Q: What does harmonic transition-state theory on r2SCAN+rVV10//rev-vdW-DF2 give for Pt(c-CH<sub>2</sub>CH<sub>2</sub>CHCHCH<sub>2</sub>CHCHCH)* → Pt* + c-CH<sub>2</sub>CH<sub>2</sub>CHCHCH<sub>2</sub>CHCHCH* on Pt(111) (remark: the same calculation in rev-vdW-DF2 missed its lab check on barriers; the saddle has no imaginary mode on a rigid slab; the barrier may be too low, as DFT didn't follow the whole path; the barrier may be far too high, as the path may not begin at the reactant's lowest pose; DFT didn't follow the whole path)?
A: The 200 °C forward rate constant, log10(k/s⁻¹) is -0.6, the 300 °C forward rate constant, log10(k/s⁻¹) is 1.7, the 400 °C forward rate constant, log10(k/s⁻¹) is 3.4 and the log10(k<sub>rev</sub>/s⁻¹) at 300 °C, per site at unit coverages is 5.1.

Q: What does r2SCAN+rVV10//rev-vdW-DF2 give for the reaction Rh(C2H4)2(Cp)* → Rh(cyclo[CCHCHCHCH])(C2H4)2* + H* on Rh(211) precovered with 7.3 CO per nm² (1.78 nm² cell) (remark: the same calculation in rev-vdW-DF2 missed its lab check on clean surfaces' barriers; the clean surface was searched harder than the layer; the slab's lower magnetic state isn't used; the clean surface's value is doubtful)?
A: The difference in gas-referenced transition-state energy between the covered and clean surfaces (covered − clean) is 1.31 eV.

Task: estimate the r2SCAN result for W incorporated on an interfacial Al lattice site in a commensurate Al<sub>3</sub>Sc(111)/Ru(0001) heterostructure (one solute atom per 0.87 nm², matched at 3:13 surface cells, rotated by 16.1°, Ru strained by 2.7% and 2.7%) (remark: this method missed its lab check; an idealized interface, with no sites tried inside the Ru; the conductor would break within itself first).
Answer: Rice-Wang strengthening energy per solute atom (positive = strengthening, negative = embrittling), solute remaining on the Al<sub>3</sub>Sc surface 0.30 eV and change in Griffith work of interfacial separation due to the solute, per unit area, solute on the Al<sub>3</sub>Sc free surface after cleavage 0.06 J m-2

Task: estimate the binary-encounter-Bethe (BEB) theory on Hartree-Fock orbitals with an ωB97M-V threshold result for gaseous MoF3Cl2 (name: dichlorotrifluoromolybdenum) (remark: not checked against measurements; its ionization threshold is unsure).
Answer: k<sub>ion</sub> (Maxwellian electrons, k<sub>BT</sub> = 2 eV) 1e-16 m³/s, k<sub>ion</sub> (Maxwellian electrons, k<sub>BT</sub> = 3 eV) 1.1e-15 m³/s and k<sub>ion</sub> (Maxwellian electrons, k<sub>BT</sub> = 5 eV) 9.2e-15 m³/s